HSEsol gives Sc8AsP5Te2 (space group Immm) a calculated band gap of 0.00 eV.
HSE06 gives Nb3WC2N2 (space group P3m1) a calculated band gap of 0.00 eV.
HSE06 gives ZnPbGe4N2 (space group P-6m2) a calculated band gap of 0.00 eV.
HSE06 gives Zr8Ru3Zn (space group P4/mmm) a calculated band gap of 0.00 eV.